transition-state theory with Eckart tunneling on ωB97M-V//ωB97X-D3(BJ) gives the ligand-exchange pathway from RhF₆ + BCl₃ to RhClF₅ + BCl₂F in the gas phase (remark: not checked against measurements; in ωB97M-V at 300 °C it's limited by collisions, so only an upper bound; overstated, as the saddle lies below the reactants; the pair may be trapped as a complex) a log10 of the bimolecular rate constant in cm³/(molecule·s) at 100 °C (high-pressure limit) of -9.6, a log10 of the bimolecular rate constant in cm³/(molecule·s) at 200 °C (high-pressure limit) of -9.5, a log10 of the bimolecular rate constant in cm³/(molecule·s) at 300 °C (high-pressure limit) of -9.5 and a log10 of the bimolecular rate constant in cm³/(molecule·s) at 400 °C (high-pressure limit) of -9.5.
PBEsol on HSE06 geometries gives Tc on Ga's site in wurtzite GaN (P63mc) (charge +2, spin 1, about C3v symmetry, nucleus: Ga with 4 N at 1.92 to 2.04 Å, 3.21 Å from the atom with the most spin, mean of 3 alike) a CQ(⁶⁹Ga) of 30.3 MHz and a net spin within the atom's Voronoi cell of 0.015 electrons.
DFT-r2SCAN predicts that Mg on Si's site next to a vacancy of C in 4H-SiC (P63mc) (4H polytype, charge 0, on the C site with 4 Si at 1.88 to 1.90 Å and the Si site with 4 C at 1.88 to 1.89 Å) (remark: the vacancy's electrons may be shared out unevenly) has a mean Bader charge on 3 Si atoms at 2.4 Å from the defect centre of 2.12 e, a Bader partial charge q on one carbon atom lying 2.5 Å from the defect center of -2.74 e, a mean Bader charge on 2 C atoms at 2.6 Å from the defect centre of -2.74 e, a Bader partial charge q on one carbon atom lying 2.9 Å from the defect center of -2.71 e, a mean Bader charge on 4 C atoms at 3.2 Å from the defect centre of -2.71 e and a mean Bader charge on 2 Si atoms at 3.2 Å from the defect centre of 2.75 e.
B3LYP-D4/C-PCM gives the first intermediate in the aqueous cleavage of the Si-N bond of Si(NH2)3-NH2 (a cluster model of silicon nitride) by NH3 (3 further explicit waters, etchant at 1 mol/L, associative path; at this point: adduct) a Si–N(leaving group) distance of 1.766 angstrom.